Q: What does PBEsol give for Ta8Ni3Pt [Ibam]?
A: The volume is 16 Å^3/atom.

Q: What does rev-vdW-DF2 give for Ag4SeF2 [I4/mmm]?
A: The hole effective mass (harmonic mean over directions) is 0.846 mₑ.

Task: estimate the LDA result for CuGaTe2 [Pm] (+1.6% biaxial strain in the (001) plane, other dimensions held).
Answer: electronic DOS in a window of about ±0.2 eV centered on the Fermi energy 0.038 states/eV per atom

Task: estimate the LDA result for Ag2CdGeSeTe3 [Ama2].
Answer: calculated band gap Eg 0.0 eV

Task: estimate the rVV10 result for C8H4Cr2O8P2 [Cmce] (remark: doubtful).
Answer: hole effective mass (harmonic mean over directions) 5.386 mₑ

Q: What does LDA give for MgCu2GeSe4 [I-42m] (remark: doubtful: the gap is so narrow that the bands may be crossed or inverted)?
A: The calculated direct band gap is 0.032 eV.

Q: What does HSE06 give for TaPt4SSe9 [P3m1] (remark: doubtful: it includes the strain energy of another functional's geometry)?
A: The ΔEf is -0.6 eV/atom.

Q: What does SevenNet-l3i5 (machine-learned potential) give for MgSnZn4O6 [P3]?
A: The Voigt–Reuss–Hill shear modulus is 31.79 GPa, the aggregate Young's modulus Y (VRH) is 85.85 GPa, the elastic constant C11 is 145.5 GPa, the elastic constant C12 is 83.34 GPa, the elastic constant C13 is 64.86 GPa and the elastic constant C33 is 145.0 GPa.

Task: estimate the LDA+U result for ScCr2AlO6 [R3] (+0.8% uniaxial strain along [0001]).
Answer: maximum local spin moment 2.589 Bohr magnetons, energy relative to the unstrained structure 0.472 meV per atom and uniaxial stress (+ tensile, − compressive) 1.992 GPa

Task: estimate the r2SCAN result for PtMn [P4/mmm] (+2% biaxial strain in the (100) plane) (remark: doubtful: the run may have ended in a false, metastable or unconverged electronic or spin state).
Answer: electronic DOS in a window of about ±0.4 eV centered on the Fermi energy 0.349 states/eV per atom

Task: estimate the PBEsol result for Sr2PtLi [R3m].
Answer: volume 31 Å^3/atom

Task: estimate the PBEsol+DMFT result for SbNiF6 [R-3] (at 6 GPa).
Answer: largest long-lived d-shell local moment in the paramagnetic state 1.900 Bohr magnetons and largest instantaneous d-shell magnetic moment 1.931 Bohr magnetons

Task: estimate the rev-vdW-DF2 result for HgMoF6 [R-3m].
Answer: onset energy of strong light absorption (abs. coeff. 10/μm) 0.734 eV, spectral reflectance at 589 nm 4.288 %, optical constant n at 589 nm 1.522, extinction coefficient k at 589 nm 0.000, optical constant n at 193 nm 1.370 and extinction coefficient k at 193 nm 0.718

Q: What does PBEsol give for Fe5Co2Ni [Cmm2]?
A: The volume is 11 Å^3/atom.

Q: What does LDA give for Pb2Hg3SSe4 [R3m]?
A: The hole effective mass (harmonic mean over directions) is 0.612 mₑ.

Task: estimate the HSE06 result for AuCu2Ag [P4/mmm].
Answer: bulk modulus B 121 GPa